Cr1 O4 Ta1 (Cmmm) / DFT-HSE06 / volume 11 Å³ per atom
Al2 Ir3 Ti3 (R-3m) / DFT-r2SCAN / volume 15 Å³ per atom
La2CoIrO6 (P21/c) / DFT-r2SCAN / volume 12 Å³ per atom
CuGeAsTe (Pca21) / r²SCAN+rVV10 / volume 24 Å³ per atom
As1 Ga3 S3 (Cm) / r²SCAN+rVV10 / volume 22 Å³ per atom
ZrAl3-type Pd3Tl (I4/mmm) / DFT-r2SCAN / volume 17 Å³ per atom
As1 Br1 Cd1 Zn1 (Pmma) / DFT-r2SCAN / volume 28 Å³ per atom
Er1 Fe2 Si2 (I4/mmm) / DFT-r2SCAN / volume 15 Å³ per atom